{"formula": "CuAgI₂", "sg": "P-4m2", "xc": "MACE-MPA-0 (machine-learned potential)", "remark": "doubtful: the cell and its end members may not have kept one structure", "CuI–AgI mixing energy (F-43m endmembers as reference) [meV per atom]": 7.866}